Simulation summary

cubic AlMoTi$_2$(110) slab [Fm$\bar{3}$m], film thickness 8.9 Å by DFT (PBEsol) -> γ$_{surf}$ 2.26 J/m²
orthorhombic GeSiO$_4$(010) slab [Cmmm], film thickness 12.3 Å by rigid-ion Morse (force field) -> γ$_{surf}$ 1.85 J/m²
hexagonal trisodium phosphide(0001) slab, film thickness 4.4 Å by PBE+D3(BJ) (remark: doubtful: it includes the strain energy of another functional's geometry) -> γ$_{surf}$ 0.51 J/m²
tetragonal ZrHfN$_2$(110) slab [P4/mmm], film thickness 9.1 Å by DFT (PBE) -> γ$_{surf}$ 1.49 J/m²
monoclinic LiAsSe$_2$(110) slab [C2/m], film thickness 10.8 Å by DFT (PBE) (remark: doubtful: it includes the strain energy of another functional's geometry) -> γ$_{surf}$ 0.07 J/m²
orthorhombic Cd$_4$PbSe$_5$(100) slab [Imm2], film thickness 4.4 Å by PET-MAD-S 1.6 (machine-learned potential) -> γ$_{surf}$ 0.27 J/m²
rhombohedral HfZrC$_2$(10$\bar{1}$0) slab [R$\bar{3}$m], film thickness 4.7 Å by DFT (LDA) (remark: doubtful: it includes the strain energy of another functional's geometry) -> γ$_{surf}$ 4.28 J/m²
orthorhombic WTa$_2$Si$_6$(001) slab [C222], film thickness 13.0 Å by SevenNet-0 (machine-learned potential) -> γ$_{surf}$ 1.57 J/m²